hybrid DFT (HSE06) gives Mg3BN3 (magnesium boron nitride) (P4/mmm, No. 123) (+3.6% shear strain between [110] and [001]) a theoretical direct band gap of 1.566 eV.

DFT (r2SCAN) predicts that ScInN2 (Cm) has an electron effective mass of 0.27 m_0.

PBEsol+D3 predicts that Mg2ZnSTe2 (Imm2, No. 44) has a minimum optical phonon frequency ω_min at the Γ point (imaginary modes negative) of 31.42 cm⁻¹.

DFT (r2SCAN) gives Cu10InSn (C2/m, No. 12) (remark: without LO-TO splitting) a highest optical phonon frequency at Γ of 236 cm⁻¹.

DD-RSH-CAM predicts that Hf3SnO8 (I-42m, No. 121) (+2.4% biaxial strain in the (001) plane) has a theoretical energy band gap of 6.3 eV.

DFT-PBEsol predicts that beta-beryllium oxide (+2.4% biaxial strain in the (001) plane, other dimensions held) has an E_strain of 10.74 meV per atom and an average in-plane stress (tensile positive) of 10.34 GPa.

HSE12s predicts that Nb2B (R3m) has a theoretical energy band gap of 0.0 eV.

DFT-PBEsol predicts that KNa2SbS2Se2 (Fmm2, No. 42) has a polycrystalline shear wave velocity of 1.825 km/s and a Debye temperature derived from elastic moduli of 202.6 K.